[HSE06 on r²SCAN geometries] non-crystalline In–Ga–Zn oxide with [In]:[Ga]:[Zn] = 1:2:1, Zn atom (neighbours O at 2.05, 2.05, 2.06 and 2.37 Å; H at 1.68 Å; nearest metal Ga at 2.92 Å; 1.68 Å from the defect) at an O vacancy holding one H (charge 0; as H on metal; the missing O was bonded to 1 In, 1 Ga and 1 Zn; nearest metals Ga at 1.8 Å, Zn at 2.2 Å, In at 2.5 Å, Zn at 3.2 Å and Ga at 3.2 Å) (remark: not checked against measurements; a learned potential made the glass; the isotropic part lacks core polarization; this form is never the stable one in HSE06): ⁶⁷Zn isotropic hf coupling = 42.2 MHz, zinc-67 principal hyperfine parameter A of smallest magnitude = 40.7 MHz, principal value of A(⁶⁷Zn) with the second-largest magnitude = 40.8 MHz, largest-magnitude principal value of the ⁶⁷Zn hyperfine tensor = 45.2 MHz
[DD-PBE0 on HSE06 geometries] m-HfO2, Ti–Si defect pair (Ti_Hf–Si_Hf), charge -1, spin 1/2, about C1 symmetry, nucleus: O with 1 Ti at 2.12 Å and 3 Hf at 2.13 to 2.21 Å, 2.12 Å from the atom with the most spin: isotropic hyperfine parameter a for ¹⁷O = 2.58 MHz, A_dip(¹⁷O) (A∥ = A_iso + 2A_dip) = -2.33 MHz, CQ(¹⁷O) = -0.83 MHz, Voronoi spin population of the atom = 0.017 electrons
[ωB97M-V//r²SCAN+rVV10] fluorinated (-111) surface of monoclinic ZrO2 with 18.0 F atoms per nm², ligand transfer F* + AlH(CH3)2 → H* + AlF(CH3)2, which hands H to a top Zr atom (originally bonded to 5 F and 3 O), cell area 1.33 nm² (remark: r2SCAN+rVV10 missed its lab check on barriers; a higher saddle may lie on the way; a lower path may exist; the product has a lower form; the saddle may be that of another motion; the starting site has a lower form; the surface is metastable, as it has a lower form): overall energy barrier, desorption included (largest energy rise from any state to any later state) = 2.51 eV
[DFT (r2SCAN)] O vacancy close to the o-Hf0.5Zr0.5O2(100)/a-Al2O3 heterointerface, d = 2.9 Å from interface 2 into a-Al2O3, local coordination 3 × Al (remark: one site in one model; a lower structure may be missing; the same calculation in HSE06 missed its lab check): effective correlation energy U_eff at charge state +1 = -1.58 eV
[r²SCAN+rVV10//rev-vdW-DF2] the reaction CH2NCH2* → CH2NCH* + H* on Al-terminated Ni2Al3(10-11) (remark: not checked against measurements): reaction energy with each species adsorbed separately = 0.07 eV
[G0W0@ωB97X-D3(BJ)//ωB97X-D3(BJ)] gaseous Si(allyl)Cl3, name: (allyl)trichlorosilane: EB of occupied level 13 (numbered from the HOMO, degenerate levels grouped) = 19.2 eV
[DFT (r2SCAN)] bixbyite In2O3, Ag incorporated on the In sublattice (Ag_In), lowest formation energy configuration for each q (remark: not checked against measurements): (−/0) CTL above the VBM = 1.46 eV, dε(0/-1)/dP, referenced to the VBM = 17 meV/GPa, d(EC − ET)/dp, 0/-1 level = 17 meV/GPa
[HSE06-D3(BJ)//r²SCAN+rVV10] hydroxylated (001) surface of anatase TiO2, bearing 4.7 terminal OH groups per square nanometre, reaction O-H* + O-Ti(OtBu)3* → (O)2Ti(OtBu)2* + tBuOH (later ligand exchange; following O-H* + Ti(OtBu)4 → O-Ti(OtBu)3* + tBuOH; the grafted Ti is bonded to one O and one OH of the surface), surface supercell of 1.28 nm² (remark: not checked against measurements): energy change of reaction, final state = separated products = 1.55 eV, overall reaction energy to separated products, best site found = 0.59 eV, pre-desorption reaction energy (to adsorbed products) = 0.14 eV, product desorption energy = 1.41 eV
[r²SCAN+rVV10] Ge(100)-(2×1) surface made up of H–Ge–Ge–SH dimers with all SH groups on one side of the row, band of the Ge-S stretch of SH bonded to Ge (mixed with the Ge-S stretch of S bonded to Ge and Si; 2 modes per cell) at the reacting site after the step S-H* + SiMe3(NMe2) → S-SiMe3* + HNMe2, simulation cell of 1.3 nm² (remark: the product may have lower forms): intensity-weighted band center in the harmonic approximation = 374 cm⁻¹, harmonic wavenumber after deuteration (H → D) = 369 cm⁻¹
[LC-ωPBE-D3(BJ)/SMD//B3LYP-D4 with no outer waters] the aqueous conversion of [WOF(OH)3]⁻ (distorted trigonal bipyramidal, doublet) to [WOF(OH)3(H2O)]⁻ (octahedral, doublet), balanced by liquid water (remark: not checked against measurements): standard free energy change ΔG° at 25 °C = 10.2 kJ/mol
[HSE06 ΔSCF on r²SCAN geometries] reduced-density amorphous InGaZnO4 (ρ = 4.75 g cm⁻³), metal with a share of the trapped electrons at an O vacancy (charge 0) (remark: not checked against measurements; a learned potential made the glass; some sites aren't minima in HSE06; some sites include a lasting rearrangement of the glass): In 3d chemical shift with respect to the average In 3d binding energy in the defect-free film, highest of 34 sites where that atom is indium = 0.29 eV, 1σ scatter in ΔEB(In 3d) over 34 sites where the atom is In = 0.36 eV, ΔEB(In 3d) relative to the In average in the defect-free film (mean of the 16 sites coordinated to 3 O) = -0.19 eV, ΔEB(In 3d) relative to the In average in the defect-free film (mean of the 16 sites coordinated to 4 O) = -0.38 eV
[DD-PBE0 on HSE06 geometries] GaAs, Mn incorporated on the Ga sublattice (Mn_Ga), charge 0, spin 2, about C3v symmetry, nucleus: As with 4 Ga at 2.44 to 2.45 Å, 6.21 Å from the atom with the most spin, mean of 6 alike: CQ(⁷⁵As) = -5.55 MHz, Voronoi spin population of the atom = 0.005 electrons
[hybrid DFT (HSE06)] wurtzite AlN [P63mc], Li on Al's site next to Mg on Al's site, charge -1, spin 1, about Cs symmetry, nucleus: N with 2 Al at 1.85 Å, 1 Mg at 2.02 Å and 1 Li at 2.15 Å, with the most spin: p-orbital spin population in the atom's PAW sphere = 0.502 electrons
[HSE06 on r²SCAN geometries] amorphous In-Ga-Zn oxide (In:Ga:Zn = 2:1:1), In atom (bonded to 5 O; 3.80 Å from the defect) at an O vacancy holding one H (charge -1; as H on metal; the missing O was bonded to 2 In and 1 Ga; nearest metals In at 2.0 Å, In at 2.1 Å, Ga at 2.1 Å, Zn at 2.7 Å and Zn at 3.2 Å) (remark: such values missed their lab check, which had only other elements; a learned potential made the glass; it may ionize in a larger cell; metals trap two of the electrons, and in HSE06 such forms are almost never as stable as charge +1; the sign means little, as η is near 1): C_Q (e²qQ/h) of ¹¹⁵In = -316 MHz
[DD-r²SCAN + one-dimensional multiphonon theory with HSE06 coupling] 4H-SiC, Al incorporated on the C sublattice (Al_C), at the h site of C, total magnetic moment 2 μ_B for q = +1 and 1 μ_B for q = 0 (remark: the same atoms are lower as another defect; the spin is unsure; from an extrapolated curve; other routes probably dominate; such values missed their lab check badly, and real capture can be far faster): direct nonradiative multiphonon electron capture cross section at T = 300 K, initial charge state +1 = 1e-24 cm², hole capture cross section by direct multiphonon emission at 300 K for the defect in charge state 0 = 1.7e-19 cm²
[r²SCAN+rVV10] α-cristobalite SiO2(101) slab carrying 4.9 OCH3 per nm² of surface, surface O atom (bonded to C and Si, and to Al of the adsorbate; 0.9 Å below the adsorbate-free surface's top heavy atom) beside reacted AlCl3 (split into AlCl2 (on O) and CH3Cl (with CH3 from the slab, with no bond to the surface)), surface concentration Γ = 0.61 nm⁻² (remark: other products may be lower): O-C bond distance = 1.47 Å, O-Si bond distance = 1.69 Å, bond length between surface O and adsorbate Al = 1.95 Å
[DFT (r2SCAN)] non-crystalline In–Ga–Zn oxide with [In]:[Ga]:[Zn] = 2:3:1, O atom (bonded to 1 In and 2 Ga; 3.84 Å from the defect) at an O vacancy (charge +2; the missing O was bonded to 1 In and 2 Ga; nearest metals Ga at 2.2 Å, In at 2.2 Å, Ga at 2.8 Å, Zn at 3.0 Å and In at 3.1 Å) (remark: such values missed their lab check; a learned potential made the glass): C_Q(¹⁷O) = 5.18 MHz, quadrupole asymmetry parameter η = 0.38
[LAK on r²SCAN geometries] a-InZnO (In:Zn = 2:1), In atom (bonded to 5 O; 2.63 Å from the defect) at two interstitial H from a split H2 (charge 0; as one H on metal and a hydroxyl; the metals nearest to either H are Zn at 1.7 Å, In at 2.1 Å, In at 2.6 Å, In at 2.8 Å and In at 2.9 Å) (remark: such values missed their lab check, which had only other elements; a learned potential made the glass): C_Q (e²qQ/h) of ¹¹⁵In = -314 MHz
[r²SCAN with a full core hole] a-InZnO (In:Zn = 1:1), O atom (neighbours Zn at 1.95 Å (which has 4 O), Zn at 1.96 Å (4 O), In at 2.10 Å (3 O), In at 2.51 Å (5 O); 2.86 Å from the defect) at an O vacancy (charge 0; the missing O was bonded to 1 In and 2 Zn; nearest metals In at 1.2 Å, Zn at 1.8 Å, Zn at 1.8 Å, In at 3.4 Å and Zn at 3.5 Å), smeared by 1 eV, energy axis anchored to the peak position measured for ZnO (remark: such values missed their lab check; a learned potential made the glass): O K-edge XANES peak energy (peak 5 of 5) = 546.9 eV
[harmonic transition-state theory on RPBE//rev-vdW-DF2] loss of the CH3N(CH2)CH2CH(CH3)O ligand from Ni(CH3N(CH2)CH2CH(CH3)O)* to the Ni(111) surface, leaving Ni* (remark: DFT didn't follow the whole path): decadic logarithm of the forward rate coefficient in s⁻¹ at 200 °C = 0.8, decadic logarithm of the forward rate coefficient in s⁻¹ at 300 °C = 2.8, decadic logarithm of the forward rate coefficient in s⁻¹ at 400 °C = 4.1, log10 of the site-normalized backward rate constant in s⁻¹ at unit coverages, 300 °C = 8.4
[DFT (r2SCAN)] zinc blende ZnO with Li on 16.7% of the cation sites and Al on 16.7% of the cation sites, stress-free, one quasi-random Zn32Li8Al8O48 cell (remark: not checked against measurements): energy difference from the wurtzite phase, E − E_wurtzite = -4.2 meV per formula unit
[r²SCAN+rVV10//rev-vdW-DF2] Ni(Me-amd)2 adsorbed on Ni/Si-terminated NiSi(111) precovered with 3.9 CH3 per nm², 1.54 nm² cell, Me-amd: N,N'-dimethylacetamidinate (remark: the same calculation in rev-vdW-DF2 missed its lab check on clean surfaces; the layer rearranges into a higher form than its reference, and a lower one may exist): Ead (negative = bound) = -3.52 eV, adsorption energy difference from the bare surface (positive if weaker) = 1.82 eV
[B3LYP-D4/C-PCM] the first transition state in the aqueous cleavage of the Si-Si bond of Si(SiH3)3-SiH3 (a cluster model of silicon) by acid hydrolysis with H3O⁺, 3 further explicit waters, etchant at 1 mol/L, dissociative path; at this point: Si-Si breaks and 2 H transfers: length of the Si–Si bond to the leaving group = 2.581 Å, magnitude of the imaginary frequency ν‡ = 1161 cm⁻¹
[PBEsol on r²SCAN geometries] an extra Ga atom in amorphous La2Si2O7, charge +2, Fermi level at mid-gap, mean over cells' lowest sites (remark: not checked against measurements; a learned potential made the glass): formation energy in the Ga-rich limit (bulk Ga reference) = 0.58 eV, solution energy relative to a free gallium atom = -2.49 eV